Simulation summary

transition-state theory on HSE06-D3(BJ)//r²SCAN+rVV10 run on amorphous SiO2 film surface with an areal OH density of 4.1/nm², reaction O-H* + MoOCl4 → O-MoOCl3* + HCl at a full inhibitor layer of (dimethylamino)trimethylsilane (bound by SiMe3(NMe2) + H* → SiC3H9* + C2H7N; 2.8 per nm²), less one molecule per cell,, surface cell area 1.45 nm², p = 10 Pa (remark: not checked against measurements; one patch of a glass that a learned potential made; the slab has a lower form; with estimated vibrations) finished: log10(r_net / s⁻¹) per site at 250 °C, competing reactions neglected = -3.0, log10(r_net / s⁻¹) per site at 400 °C, competing reactions neglected = -2.4, log10(r_net / s⁻¹) per site at 550 °C, competing reactions neglected = -2.0